Computed values

At the HISS level, HgGaAlTe2Se2 [C2, monoclinic] (remark: doubtful: it includes the strain energy of another functional's geometry) shows an excess enthalpy over a mechanical mixture of I-4 HgGaAlTe4 and I-4 HgGaAlSe4 of 9.868 meV per atom.